Computed values

Ba2ZrSnO6 (space group Fm-3m) by LDA → unit-cell parameter a 8.255 Å, ρ 6.855 g/cm^3, average distance from each atom to its closest neighbor 2.231 Å, mean nearest-neighbour (NN) distance of barium for a coordination number of 12 2.919 Å
ordered Mg₀.₁₂₅Zn₀.₈₇₅O (space group #156) by GGA-PBEsol → unit-cell parameter a 3.238 Å, lattice constant c 20.78 Å
calcite-type GaBO₃, Si dopant on a B site, 1 out of 8 by GGA-PBEsol → unit-cell parameter a 4.639 Å, lattice constant c 14.31 Å, average of the 3 shortest interatomic distances from the doping site 1.674 Å, change in cell volume per atom 3.179 %
CuGaTe2 (space group R3m), Pb substituting for Cu, 1 in 7 by GGA-PBEsol → unit-cell parameter a 4.327 Å, lattice constant c 21.02 Å, average of the 4 shortest interatomic distances from the doping site 3.041 Å, change in cell volume per atom 5.572 %